[r2SCAN] intermetallic ScAgCuIn [F-43m], ε_biax = +2% in the (001) plane: mean density of states in a window of roughly ±0.2 eV centred on E_F = 0.361 states/eV per atom, mean magnitude of the group velocity on the Fermi surface = 6.174 10⁵ m/s, elastic strain energy = 3.966 meV/atom, mean in-plane stress (negative in compression) = 1.640 GPa
[r2SCAN+D3(BJ)] H4SnP2F2 [C2/m], -3% biaxial strain parallel to (001), zero out-of-plane strain: lowest optical phonon frequency at Γ (imaginary shown as negative) = 55.91 cm-1
[rev-vdW-DF2] ZnF2 (zinc fluoride) [R-3m]: unit-cell parameter a = 3.191 Å, cell parameter along the c axis = 12.22 Å, D_calc = 4.778 g/cm3, mean nearest-neighbor separation = 2.073 Å [expt.: ZnF2 (tetragonal, P42/mnm): density = 4.95 g/cm³]
[mBEEF] CsVOBr3Cl [P1]: cell volume per atom = 33.0 A^3/atom